DFT results

Calculations on monoclinic BaSrSiS4 in P21/m, #11 with r2SCAN yield a shear modulus of elasticity of 17 GPa and an E of 44 GPa.
With r2SCAN, we obtain for tetragonal Mo2NiP (110) in I-42m, #121 (no spin) a work function Φ of 4.44 eV.